Computed values

Within r2SCAN+U, copper metagermanate (Cc, No. 9) (remark: the magnetic order is undecided) is found to have a max. atomic moment of 0.72 Bohr magnetons, a saturation magnetization of 0.25 T and an energy advantage of parallel spin alignment over the best alternative arrangement of 0.0 meV per magnetic atom.
Within r2SCAN+U, IrMn$_2$O$_6$ (P2$_1$/c, No. 14) is found to have a max. atomic moment of 2.93 Bohr magnetons, a saturation magnetization of 0.65 T, an unsigned degree of spin polarisation at E$_F$ of 96 % and an energy advantage of parallel spin alignment over the best alternative arrangement of 22 meV per magnetic atom.
Al$_2$MoTi$_5$ (I4/mmm, No. 139) was studied in r2SCAN meta-GGA, where its max. atomic moment equals 1.11 Bohr magnetons, its saturation magnetization equals 0.27 T, its unsigned degree of spin polarisation at E$_F$ equals 23 % and its energy advantage of parallel spin alignment over the best alternative arrangement equals 49 meV per magnetic atom.
ordered Hf$_{0.5}$Ti$_{0.5}$Mn$_2$ (R3m, No. 160) was studied in r2SCAN meta-GGA, where its max. atomic moment equals 2.85 Bohr magnetons, its saturation magnetization equals 0.52 T and its unsigned degree of spin polarisation at E$_F$ equals 39 %.
Within r2SCAN+rVV10, TaSnGaS$_5$ (P3m1, No. 156) (remark: the magnetic order is undecided) is found to have a max. atomic moment of 0.34 Bohr magnetons, a saturation magnetization of 0.05 T, an unsigned degree of spin polarisation at E$_F$ of 79 % and an energy advantage of parallel spin alignment over the best alternative arrangement of 0.0 meV per magnetic atom.
Within r2SCAN+U, Co$_8$MgCu$_3$O$_{16}$ (C222, No. 21) is found to have a max. atomic moment of 0.67 Bohr magnetons, a saturation magnetization of 0.00 T and an energy advantage of parallel spin alignment over the best alternative arrangement of -12 meV per magnetic atom.
Within r2SCAN meta-GGA, Y3Co13Al2 (Cmmm) is found to have a max. atomic moment of 1.92 Bohr magnetons, a saturation magnetization of 0.00 T, an unsigned degree of spin polarisation at E$_F$ of 0.00 % and an energy advantage of parallel spin alignment over the best alternative arrangement of -14 meV per magnetic atom.
Within r2SCAN meta-GGA, BiCr$_3$Zr$_2$ (P2$_1$/m, No. 11) is found to have a max. atomic moment of 2.98 Bohr magnetons, a saturation magnetization of 0.00 T, an unsigned degree of spin polarisation at E$_F$ of 0.00 % and an energy advantage of parallel spin alignment over the best alternative arrangement of -241 meV per magnetic atom.